Simulation summary

When Ti2PtCu (space group P4/mmm) is calculated with DFT (PBE), the density of states within about 0.2 eV of the Fermi level is 1.132 states/eV per atom and the mean Fermi velocity is 2.824 10⁵ m/s. We ran DFT (PBEsol) on TiPtPd2Si4 (space group Pm) (+4.5% shear strain between [010] and [001]) and found that its density of states within about 0.2 eV of the Fermi level is 0.498 states/eV per atom, its energy relative to the unstrained cell is 6.810 meV/atom and its shear stress is 3.269 GPa. When Cd6B2C3O3 (space group Pmm2) is calculated with DFT-LDA, the density of states within about 0.4 eV of the Fermi level is 0.185 states/eV per atom. We ran DFT (PBE) on HfSiO4 (space group P2) (remark: doubtful: it includes the strain energy of another functional's geometry) and found that its formation energy is -2.95 eV per atom. As measured, HfSiO4 (hafnon (zircon structure), I41/amd) has a formation enthalpy of -2050.6 kJ/mol (298 K, drop solution calorimetry).